Simulation summary

Task: estimate the DFT-HSE06 result for AgBi3O6 (P2/m, monoclinic).
Answer: calculated direct band gap 1.599 eV

Task: estimate the LAK result for RaSb2O6 (P-31m, trigonal).
Answer: calculated direct band gap 3.697 eV

Task: estimate the optB88-vdW result for Zr5SSe9 (P3m1).
Answer: calculated direct band gap 0.871 eV

Q: What does DFT (LDA) give for C2F6Hg2O6S2 (P-1, triclinic) (at 6 GPa)?
A: The calculated direct band gap is 3.440 eV.

Task: estimate the B1WC result for Sc4Si3GeO14 (R-3m).
Answer: calculated direct band gap 5.394 eV and median of the optical transition energies 10.98 eV

Task: estimate the DD-r2SCANH result for LaSeCl (Pmmn, orthorhombic).
Answer: calculated direct band gap 3.868 eV

Task: estimate the evGW0@PBEsol result for ZrPt2Se6 (C2/m, monoclinic) (+2.4% biaxial strain in the (001) plane).
Answer: calculated direct band gap 1.239 eV

Q: What does DFT-PBEsol give for Ga4Al3P2As5 (Imm2, orthorhombic) (at 4 GPa)?
A: The calculated direct band gap is 1.188 eV.

Task: estimate the PBE0@PBE result for Mg2Cd3ZnO6 (P2/m, monoclinic) (-1.5% uniaxial strain along [010]).
Answer: calculated direct band gap 2.836 eV

Task: estimate the HSE12 result for InSnO3 (P-31m, trigonal).
Answer: calculated direct band gap 2.837 eV and median of the optical transition energies 8.282 eV

Q: What does AK13 give for ZnAc2O4 (I4/mmm, tetragonal) (-0.5% biaxial strain in the (001) plane)?
A: The calculated direct band gap is 4.078 eV.

Task: estimate the DD-RSH-CAM result for C8H8N4O2 (P21/c).
Answer: calculated direct band gap 7.558 eV